GdVO4 (P2/c), on the lattice of GdTaO4; DFT-PBEsol; mean NN distance 1.873 angstrom; mean distance between the vanadium site and the 6 closest atoms 1.976 angstrom
Hf<sub>3</sub>Ni<sub>3</sub>Ge<sub>2</sub>Si (P-62m), +3.6% biaxial strain in the (10-10) plane, other dimensions held; DFT-r2SCAN; mean NN distance 2.565 angstrom; shortest Ni nearest-neighbour distance 2.479 angstrom; maximum first-shell Ni–neighbour separation r<sub>max</sub> 3.103 angstrom